DFT results

[r2SCAN+SOC] Ca5Ag2Cd (space group Fmmm), In substituting for Ag, 1 in 8 (remark: doubtful: it includes the strain energy of another functional's geometry): substitution energy = -0.4 eV
[PET-OMAD-S (machine-learned potential)] trigonal AlGa7N5As3 (space group P3m1, No. 156), In replacing Ga (In_Ga) (next to 1 N), 1-in-14 replacement: substitution energy = 1.7 eV
[WC] wurtz-stannite Cu2MgSiS4, Lu replacing Mg (Lu_Mg), 1-in-4 replacement (remark: doubtful: it includes the strain energy of another functional's geometry): substitution energy = 0.4 eV
[r2SCAN+D3(BJ)] Cs2SrCdAs2 (space group P-4m2), Ra substituting for Cs, 1 in 8: substitution energy = 0.0 eV
[r2SCAN] tetragonal GaHg2AgSe4 (space group I-42m, No. 121), Bi replacing Hg (Bi_Hg), 1-in-8 replacement (remark: doubtful): substitution energy = 1.0 eV
[mBEEF] CaCuAs (space group P63/mmc), Te substituting for As, 1 in 8 (remark: doubtful: it includes the strain energy of another functional's geometry): substitution energy = 0.8 eV
[MACE-MPA-0 (machine-learned potential)] tetragonal Al2Ru (space group I4/mmm, No. 139), Re replacing Al (Re_Al), 1-in-18 replacement: substitution energy = 2.0 eV
[PBEsol] tetragonal NbTiCN (space group I4_1md, No. 109), Sb replacing Nb (Sb_Nb), 1-in-8 replacement: substitution energy = 6.2 eV
[HSE06] CuAu-ordered CuInS2 (space group P-4m2), Ge substituting for S, 1 in 16 (remark: doubtful: it includes the strain energy of another functional's geometry): substitution energy = 2.9 eV
[vdW-DF2] hexagonal Co6TiP4 (space group P-6m2, No. 187), C replacing P (C_P) (6-fold site), 1-in-12 replacement (remark: doubtful: it includes the strain energy of another functional's geometry): substitution energy = 1.7 eV
[PBEsol] Mg3Gd (space group Fm-3m), Y substituting for Gd, 1 in 8 (remark: not the ground state): substitution energy = 0.0 eV
[r2SCAN+D3(BJ)-ATM+SOC] SbP5 (space group Cm), As substituting for P (site 2 of 5), 1 in 30 (remark: doubtful: it includes the strain energy of another functional's geometry): substitution energy = 0.0 eV
[SCAN+rVV10] tetragonal InAuPd2 (space group P4/mmm, No. 123), Cd replacing Au (Cd_Au), 1-in-8 replacement (remark: doubtful: it includes the strain energy of another functional's geometry): substitution energy = 0.0 eV
[optB86b-vdW] orthorhombic Ga8As3Sb5 (space group Amm2, No. 38), Se replacing Sb (Se_Sb) (site 3 of 4), 1-in-10 replacement (remark: doubtful: it includes the strain energy of another functional's geometry): substitution energy = -0.3 eV
[HSE06] monoclinic SnGe3 (space group Cm, No. 8), B replacing Ge (B_Ge) (site 10 of 12), 1-in-36 replacement (remark: doubtful: it includes the strain energy of another functional's geometry): substitution energy = 1.6 eV
[PBEsol] cubic Bi2SnHg (space group Fm-3m, No. 225), Al replacing Sn (Al_Sn), 1-in-8 replacement (remark: doubtful): substitution energy = 0.2 eV
[r2SCAN+rVV10] IrCo6Ni5 (space group Cmmm), Cu substituting for Co (next to 4 Co, 2 Ir and 6 Ni), 1 in 18 (remark: doubtful: it includes the strain energy of another functional's geometry): substitution energy = 0.3 eV
[AM05] B2 VRu (space group Pm-3m), Co substituting for V, 1 in 16 (remark: doubtful: it includes the strain energy of another functional's geometry): substitution energy = 0.3 eV
[HSE06] tetragonal In6ScY (space group P4/mmm, No. 123), Ge replacing In (Ge_In) (next to 8 In and 4 Y), 1-in-24 replacement: substitution energy = 0.1 eV
[r2SCAN+SOC] monoclinic Nb4Ta2As3P3 (space group Cm, No. 8), vanadium replacing Nb (site 1 of 4), 1-in-12 replacement (remark: doubtful: it includes the strain energy of another functional's geometry): substitution energy = 0.6 eV
[HSE06+D3(BJ)] triclinic Sn3S3Se2Te (space group P1, No. 1), I replacing Te (I_Te), 1-in-4 replacement: substitution energy = -0.6 eV
[GAM] SnW2TaS8, Cl replacing S (Cl_S) (next to 3 W) in a sheet, 1-in-32 replacement: substitution energy = 0.2 eV
[HSE06] tetragonal Al2HgS4 (space group I-4, No. 82), Cd replacing Al (Cd_Al) (site 1 of 2), 1-in-10 replacement: substitution energy = 3.5 eV
[PET-OMat-S (machine-learned potential)] tetragonal Zn4CoSc5 (space group P4/mmm, No. 123), Al replacing Zn (Al_Zn) (8-fold site), 1-in-16 replacement: substitution energy = -0.1 eV
[r2SCAN] monoclinic Sn4Al2Sr3 (space group C2/m, No. 12), In replacing Al (In_Al), 1-in-6 replacement: substitution energy = -0.1 eV
[r2SCAN] cubic AlCoMn2 (space group F-43m, No. 216), vanadium replacing Mn (next to 4 Co and 4 Mn), 1-in-16 replacement (remark: doubtful): substitution energy = -0.3 eV
[PET-OMat-S (machine-learned potential)] Ga4Al2BP7 (space group R3m), Cd substituting for Ga (site 4 of 4), 1 in 16: substitution energy = 1.6 eV
[HSE06] monoclinic InCuMg4 (space group C2/c, No. 15), Li replacing Mg (Li_Mg) (13-fold site), 1-in-16 replacement: substitution energy = -0.1 eV
[r2SCAN+rVV10] In3Ga5Sb8 (space group P3m1), Cd substituting for Ga (site 1 of 5), 1 in 15: substitution energy = 0.3 eV
[PBEsol] tetragonal Nb5Ba2O9 (space group P4/mmm, No. 123), F replacing O (F_O) (site 4 of 4), 1-in-18 replacement: substitution energy = 1.3 eV
[PET-OMat-S (machine-learned potential)] wurtzite-stannite Cu2ZnGeS4 (space group Pmn21), Br substituting for S (site 2 of 3), 1 in 16: substitution energy = 0.9 eV
[PET-OMat-S (machine-learned potential)] rhombohedral AlIn4As3Sb2 (space group R3m, No. 160), Te replacing Sb (Te_Sb) (next to 4 In), 1-in-8 replacement: substitution energy = -0.5 eV